DFT results

compound & symmetry & case & theory & defect formation energy [eV] \\
\hline
tetragonal ordered InSb$_{0.5}$As$_{0.5}$ & P$\bar{4}$m2 & neutral Cu interstitial (Cu$_{i}$), vs. pure elements, 32 atoms/cell & PET-OMAD-S (machine-learned potential) & 0.90 \\